We ran DFT-r2SCAN on NdNiGe2 (Cmcm) and found that its stiffness coefficient c$_{11}$ is 155 GPa, its stiffness coefficient c$_{12}$ is 74.2 GPa, its stiffness coefficient c$_{13}$ is 66.4 GPa, its stiffness coefficient c$_{22}$ is 176 GPa, its stiffness coefficient c$_{23}$ is 89.4 GPa and its stiffness coefficient c$_{33}$ is 169 GPa.
We ran DFT-r2SCAN on Au$_8$In$_2$Mg (Immm, #71) and found that its stiffness coefficient c$_{44}$ is 27.9 GPa, its stiffness coefficient c$_{55}$ is 23.5 GPa and its stiffness coefficient c$_{66}$ is 24.9 GPa.
When C$_3$Ca$_3$S (Cm, #8) is calculated with DFT-r2SCAN, the stiffness coefficient c$_{44}$ is 21.4 GPa, the stiffness coefficient c$_{55}$ is 37.8 GPa, the stiffness coefficient c$_{66}$ is 42.7 GPa, the stiffness coefficient c$_{15}$ is 5.7 GPa, the stiffness coefficient c$_{25}$ is 2.6 GPa and the stiffness coefficient c$_{35}$ is -4.0 GPa.
When C24H38Si2 (P-1) is calculated with r²SCAN+rVV10, the stiffness coefficient c$_{24}$ is 5.4 GPa, the stiffness coefficient c$_{25}$ is 1.3 GPa, the stiffness coefficient c$_{26}$ is -0.7 GPa, the stiffness coefficient c$_{34}$ is 1.8 GPa, the stiffness coefficient c$_{35}$ is 5.1 GPa and the stiffness coefficient c$_{36}$ is 0.1 GPa.
When Fe6OF11 (P1) is calculated with r²SCAN+U, the stiffness coefficient c$_{45}$ is -1.6 GPa, the stiffness coefficient c$_{46}$ is -4.9 GPa and the stiffness coefficient c$_{56}$ is 23.0 GPa.
We ran DFT-r2SCAN on AuS$_4$Sc$_6$ (Cmcm, #63) and found that its stiffness coefficient c$_{44}$ is 43.4 GPa, its stiffness coefficient c$_{55}$ is 56.3 GPa and its stiffness coefficient c$_{66}$ is 81.0 GPa.
When F$_6$GeRh (P$\bar{1}$, #2) is calculated with DFT-r2SCAN, the stiffness coefficient c$_{44}$ is 40.5 GPa, the stiffness coefficient c$_{55}$ is 50.4 GPa, the stiffness coefficient c$_{66}$ is 30.1 GPa, the stiffness coefficient c$_{14}$ is 20.5 GPa, the stiffness coefficient c$_{15}$ is -11.6 GPa and the stiffness coefficient c$_{16}$ is 1.8 GPa.
When AlCrS$_6$Sc$_2$ (R3, #146) is calculated with DFT-r2SCAN, the stiffness coefficient c$_{11}$ is 149 GPa, the stiffness coefficient c$_{12}$ is 69.6 GPa, the stiffness coefficient c$_{13}$ is 63.7 GPa, the stiffness coefficient c$_{33}$ is 138 GPa, the stiffness coefficient c$_{44}$ is 44.1 GPa and the stiffness coefficient c$_{14}$ is -2.9 GPa.
When BaMnPr$_2$S$_5$ (I4/mcm, #140) is calculated with DFT-r2SCAN, the stiffness coefficient c$_{11}$ is 102 GPa, the stiffness coefficient c$_{12}$ is 46.2 GPa, the stiffness coefficient c$_{13}$ is 38.1 GPa, the stiffness coefficient c$_{33}$ is 108 GPa, the stiffness coefficient c$_{44}$ is 30.5 GPa and the stiffness coefficient c$_{66}$ is 39.4 GPa.
We ran r²SCAN+rVV10 on AuPSr$_2$ (P2$_1$/m, #11) and found that its stiffness coefficient c$_{11}$ is 83.2 GPa, its stiffness coefficient c$_{12}$ is 29.7 GPa, its stiffness coefficient c$_{13}$ is 27.3 GPa, its stiffness coefficient c$_{22}$ is 71.9 GPa, its stiffness coefficient c$_{23}$ is 41.8 GPa and its stiffness coefficient c$_{33}$ is 82.9 GPa.
We ran DFT-r2SCAN on CrGe$_6$Ti$_2$ (C222, #21) and found that its stiffness coefficient c$_{44}$ is 85.8 GPa, its stiffness coefficient c$_{55}$ is 81.8 GPa and its stiffness coefficient c$_{66}$ is 93.9 GPa.
When AlFe$_3$Si$_2$ (P4/mmm, #123) is calculated with DFT-r2SCAN, the stiffness coefficient c$_{11}$ is 449 GPa, the stiffness coefficient c$_{12}$ is 148 GPa, the stiffness coefficient c$_{13}$ is 149 GPa, the stiffness coefficient c$_{33}$ is 432 GPa, the stiffness coefficient c$_{44}$ is 158 GPa and the stiffness coefficient c$_{66}$ is 160 GPa.
When Pd6Ga2As (P-62m) is calculated with DFT-r2SCAN, the stiffness coefficient c$_{11}$ is 212 GPa, the stiffness coefficient c$_{12}$ is 148 GPa, the stiffness coefficient c$_{13}$ is 151 GPa, the stiffness coefficient c$_{33}$ is 163 GPa and the stiffness coefficient c$_{44}$ is 77.5 GPa.
We ran DFT-r2SCAN on O$_5$Se$_2$Zn (C2/c, #15) and found that its stiffness coefficient c$_{46}$ is 7.3 GPa.
When Sn5TeS4 (C2/m) is calculated with r²SCAN+rVV10, the stiffness coefficient c$_{46}$ is -18.7 GPa.
We ran DFT-r2SCAN on ScY (Pmma, #51) and found that its stiffness coefficient c$_{44}$ is 28.2 GPa, its stiffness coefficient c$_{55}$ is 28.3 GPa and its stiffness coefficient c$_{66}$ is 30.6 GPa.
We ran DFT-r2SCAN on Co$_4$Fe$_3$Mn (P4/mmm, #123) and found that its stiffness coefficient c$_{11}$ is 389 GPa, its stiffness coefficient c$_{12}$ is 78.5 GPa, its stiffness coefficient c$_{13}$ is 142 GPa, its stiffness coefficient c$_{33}$ is 323 GPa, its stiffness coefficient c$_{44}$ is 155 GPa and its stiffness coefficient c$_{66}$ is 91.6 GPa.
We ran r²SCAN+rVV10 on Fe$_2$TaTe$_3$ (P2$_1$/m, #11) and found that its stiffness coefficient c$_{46}$ is 14.5 GPa.
We ran DFT-r2SCAN on CaMg2In (Pmmn) and found that its stiffness coefficient c$_{44}$ is 20.7 GPa, its stiffness coefficient c$_{55}$ is 32.3 GPa and its stiffness coefficient c$_{66}$ is 28.9 GPa.
We ran r²SCAN+rVV10 on SSe$_3$Sn$_2$ (Pm, #6) and found that its stiffness coefficient c$_{46}$ is -1.0 GPa.
We ran r²SCAN+rVV10 on Ba$_2$InNRh (P4/mmm, #123) (remark: elastically unstable) and found that its stiffness coefficient c$_{11}$ is 86.9 GPa, its stiffness coefficient c$_{12}$ is 17.3 GPa, its stiffness coefficient c$_{13}$ is 32.7 GPa, its stiffness coefficient c$_{33}$ is 237 GPa, its stiffness coefficient c$_{44}$ is 24.8 GPa and its stiffness coefficient c$_{66}$ is -1.5 GPa.
When MnO$_3$Sn (R3c, #161) is calculated with r²SCAN+U, the stiffness coefficient c$_{11}$ is 311 GPa, the stiffness coefficient c$_{12}$ is 147 GPa, the stiffness coefficient c$_{13}$ is 121 GPa, the stiffness coefficient c$_{33}$ is 243 GPa, the stiffness coefficient c$_{44}$ is 83.2 GPa and the stiffness coefficient c$_{14}$ is 0.7 GPa.
When Co$_3$CuO$_{16}$P$_4$ (Pm, #6) is calculated with r²SCAN+U, the stiffness coefficient c$_{11}$ is 90.2 GPa, the stiffness coefficient c$_{12}$ is -7.9 GPa, the stiffness coefficient c$_{13}$ is 21.0 GPa, the stiffness coefficient c$_{22}$ is 231 GPa, the stiffness coefficient c$_{23}$ is -3.5 GPa and the stiffness coefficient c$_{33}$ is 119 GPa.
When CrO (Cccm) is calculated with r²SCAN+U, the stiffness coefficient c$_{11}$ is 154 GPa, the stiffness coefficient c$_{12}$ is 126 GPa, the stiffness coefficient c$_{13}$ is 123 GPa, the stiffness coefficient c$_{22}$ is 158 GPa, the stiffness coefficient c$_{23}$ is 133 GPa and the stiffness coefficient c$_{33}$ is 372 GPa.